Calculated properties

Calculations on an In atom (bonded to 5 O; 2.62 Å from the defect) at interstitial H (charge +1; as a hydroxyl; nearest metals Zn at 2.3 Å, In at 2.4 Å, In at 2.6 Å, In at 2.7 Å and In at 3.5 Å) in a-InGaZnO (In:Ga:Zn = 3:2:1) with LAK on r²SCAN geometries (remark: such values missed their lab check, which had only other elements; a learned potential made the glass) yield a C_Q (e²qQ/h) of ¹¹⁵In of 189 MHz. Calculations on an In atom (bonded to 6 O; 3.08 Å from the defect) at interstitial H (charge +1; as a hydroxyl; nearest metals In at 2.6 Å, In at 2.8 Å, In at 2.9 Å, In at 2.9 Å and In at 3.1 Å) in amorphous In-Zn-O with In:Zn = 5:1 with LAK on r²SCAN geometries (remark: such values missed their lab check, which had only other elements; a learned potential made the glass) yield a C_Q (e²qQ/h) of ¹¹⁵In of 198 MHz. Calculations on an In atom (bonded to 6 O at 2.14 to 2.32 Å) in a-InGaZnO (In:Ga:Zn = 5:1:6) (pristine, quenched model 5) with HSE06 on r²SCAN geometries (remark: such values missed their lab check, which had only other elements; a learned potential made the glass) yield a C_Q (e²qQ/h) of ¹¹⁵In of 170 MHz. Calculations on an In atom (bonded to 5 O; to 6 O without the defect; 2.81 Å from the defect) at an O vacancy holding one H (charge +1; as H on metal; the missing O was bonded to 3 In and 1 Zn; nearest metals Zn at 2.0 Å, In at 2.1 Å, In at 2.2 Å, In at 2.8 Å and In at 3.5 Å) in amorphous In-Zn-O with In:Zn = 2:1 with HSE06 on r²SCAN geometries (remark: such values missed their lab check, which had only other elements; a learned potential made the glass; the sign means little, as η is near 1) yield a C_Q (e²qQ/h) of ¹¹⁵In of 296 MHz.